Simulation summary

Within ωB97M-V/SMD//B3LYP-D4, TS3 of aqueous Ga-O bond cleavage in GaF2(H2O)-OGa(OH)2(H2O) (a Ga2O3 cluster model) by HF with H3O⁺ (3 further explicit waters, etchant at 1 mol/L, its parts already together, a path on which the metal first binds the new group; at this point: Ga-O breaks and H transfer) is found to have a Wiberg bond index of the Ga–O bond to the leaving group of 0.16, an IAO partial charge of the central Ga of 1.40 e and an IAO charge q(O) of the leaving atom of -0.63 e.
the third intermediate in the aqueous cleavage of the Ga-O bond of Ga(OH)2(H2O)-OSi(OH)3 (a cluster model of a silicate of Ga) by H2O2 (keeping its O-O bond) (3 further explicit waters, etchant at 1 mol/L, a path on which the metal first binds the new group; at this point: with the bond whole and a new group other than water on the metal) was studied in ωB97M-V/SMD//B3LYP-D4, where its Wiberg bond index of the Ga–O bond to the leaving group equals 0.33, its IAO partial charge of the central Ga equals 1.33 e and its IAO charge q(O) of the leaving atom equals -0.85 e.